compound & space group & method & result & experimental value \\
\hline
KAgCd2Cl6 & C2/c & r2SCAN+rVV10 & mean atomic volume 28 A^3/atom & - \\
AlBaGa & C2, no. 5 & r²SCAN & bare intraband plasma frequency ħω_p 3.10 eV; minimum unscreened plasma energy over polarizations 2.59 eV; energy of the lowest-lying plasmon 10.37 eV; α_s (opaque sample) 51 %; visible light transmittance of a 10 nm film 24 %; bandwidth of hyperbolic dispersion 0.00 eV & - \\
Ge2InSc5 & I4/mcm, no. 140 & r²SCAN & size of the Ge NMR quadrupolar coupling C_Q 24.4 MHz; highest Ge NQR frequency 4.00 MHz & - \\
Ca3Ga2Pt4 & C2/m, no. 12 & r²SCAN & total DOS at the Fermi energy calculated with SOC 0.40 per eV per atom & - \\
orthorhombic cesium perrhenate & - & r²SCAN & b-axis electron effective mass 4.2 m0; effective electron mass in the c direction 10 m0; conduction-band effective mass along a 13 m0 & - \\
AsRb3S11Ta2 & Cc, no. 9 & r2SCAN+rVV10 & calculated direct band gap with SOC 2.16 eV & optical gap = 2.21 eV (powder, electronic absorption spectroscopy) \\
Ga2Se2Te2Zn & C2, no. 5 & r2SCAN+rVV10 & mean atomic volume 27 A^3/atom & - \\
O6Pt2Zr & P-31m, no. 162 & r²SCAN & average atomic basin volume of platinum from Bader analysis 12.3 Å³; average atomic basin volume of zirconium from Bader analysis 10.5 Å³; average atomic basin volume of oxygen from Bader analysis 11.4 Å³ & - \\